First-principles data

PBEsol predicts that Zr3AuS (Cmcm) (temperature: 300) (remark: without scattering by electrons; metallic, and in good metals electrons carry most of the heat; the lattice part leaves out scattering by electrons, so may be too high) has a maximum directional κ_lat at room temperature from the phonon BTE with PBEsol force constants of 5.11 W m-1 K-1, an average lattice thermal conductivity of the isotopically pure crystal at room temperature (BTE, PBEsol) of 4.05 W m-1 K-1, a phonon thermal conductivity in the a direction at room temperature from the BTE with PBEsol force constants of 3.95 W m-1 K-1, a κph,b (300 K, PBEsol BTE) of 2.43 W m-1 K-1 and a c-axis lattice thermal conductivity at room temperature (BTE, PBEsol) of 5.11 W m-1 K-1.
PBEsol predicts that GeTe2O6 (P2_1/c, #14) (temperature: 300) has a maximum directional κ_lat at room temperature from the phonon BTE with PBEsol force constants of 8.49 W m-1 K-1, an average lattice thermal conductivity of the isotopically pure crystal at room temperature (BTE, PBEsol) of 5.30 W m-1 K-1, a relative contribution of four-phonon processes to the scattering of heat-carrying modes at room temperature, from the Boltzmann transport equation with the PBEsol functional of 7.0 %, a PBEsol BTE phonon MFP at 50% thermal conductivity accumulation at room temperature of 40.7 nm, a phonon thermal conductivity in the a direction at room temperature from the BTE with PBEsol force constants of 8.37 W m-1 K-1 and a κph,b (300 K, PBEsol BTE) of 3.03 W m-1 K-1.